Calculations on Ti3W5 (Pmm2) with BLYP yield a density of states within about 0.2 eV of the Fermi energy of 1.121 states/eV per atom.
With PBEsol, we obtain for Na₃BiSe₄ (Cmmm, orthorhombic) (remark: doubtful) a density of states within about 0.2 eV of the Fermi energy of 0.407 states/eV per atom.
Calculations on Ta₃Ru (Immm, orthorhombic) with SCAN+rVV10 yield a density of states within about 0.2 eV of the Fermi energy of 0.505 states/eV per atom and an average electron speed at the Fermi level of 5.508 10⁵ m/s.
Calculations on Au2Ge2BiSb (Pm) (+1% uniaxial strain along [001], other dimensions held) with r²SCAN yield a density of states within about 0.2 eV of the Fermi energy of 0.439 states/eV per atom.
Calculations on Nb₂TiMo₄ (R3m, rhombohedral) with MS2 yield a density of states within about 0.2 eV of the Fermi energy of 0.780 states/eV per atom.
Calculations on HfAgNiAl (P6₃mc, hexagonal) (on the lattice of HfPdNiAl) with AM05 yield a density of states within about 0.2 eV of the Fermi energy of 0.577 states/eV per atom.
Calculations on NbMo₅PtAg (Pmm2, orthorhombic) with optB88-vdW yield a density of states within about 0.2 eV of the Fermi energy of 1.108 states/eV per atom.
Calculations on LaLuPt2 (Amm2) with BEEF-vdW yield a density of states within about 0.2 eV of the Fermi energy of 0.617 states/eV per atom and an average electron speed at the Fermi level of 4.787 10⁵ m/s.
Calculations on Zr₂NS (P6₃/mmc, hexagonal) with PBEsol yield a density of states within about 0.2 eV of the Fermi energy of 0.390 states/eV per atom, a G_VRH of 109.5 GPa, a Hill-averaged Young's modulus of 275.1 GPa, an elastic stiffness constant C11 of 301.4 GPa, an elastic stiffness constant C12 of 109.2 GPa and an elastic stiffness constant C13 of 138.1 GPa.
With LDA, we obtain for HfTeSe (C2/m) (+1.5% biaxial strain in the (100) plane) a density of states within about 0.2 eV of the Fermi energy of 0.099 states/eV per atom.
Calculations on Y₃IrCu₂Al₃ (P-62m, hexagonal) with r²SCAN yield a density of states within about 0.2 eV of the Fermi energy of 0.792 states/eV per atom.
With LDA, we obtain for Cu₂Co₂PtNi (P4/mmm, tetragonal) a density of states within about 0.2 eV of the Fermi energy of 1.215 states/eV per atom, a spin polarization near the Fermi level of -67.17 % and a maximum local spin moment of 1.664 Bohr magnetons.
With LDA, we obtain for Zr₂Al (I4/mcm, tetragonal) a density of states within about 0.2 eV of the Fermi energy of 1.036 states/eV per atom.
Calculations on TaCo2Ni (P4/mmm) with r²SCAN yield a density of states within about 0.2 eV of the Fermi energy of 0.286 states/eV per atom, an average electron speed at the Fermi level of 3.572 10⁵ m/s, a spin polarization near the Fermi level of -84.92 % and a maximum local spin moment of 0.614 Bohr magnetons.
Calculations on ScZrLiZn (P4mm, tetragonal) with PBEsol yield a density of states within about 0.2 eV of the Fermi energy of 1.096 states/eV per atom, an average electron speed at the Fermi level of 1.565 10⁵ m/s, a G_VRH of 19.74 GPa, a Hill-averaged Young's modulus of 52.98 GPa, an elastic stiffness constant C11 of 75.97 GPa and an elastic stiffness constant C12 of 64.64 GPa.
With r²SCAN, we obtain for ScNb₃Zr₂ (P-62m, hexagonal) a density of states within about 0.2 eV of the Fermi energy of 1.164 states/eV per atom, a free-carrier plasma energy averaged over all directions of 3.735 eV, an intraband plasma frequency ω_p (E ∥ ab) of 3.672 eV, a Drude ħω_p (c-axis component) of 3.858 eV, a direction-averaged resistivity scaling figure of merit (ρ_0λ) of 11.19 10⁻¹⁶ Ω m² and a basal-plane ρλ of 11.73 10⁻¹⁶ Ω m².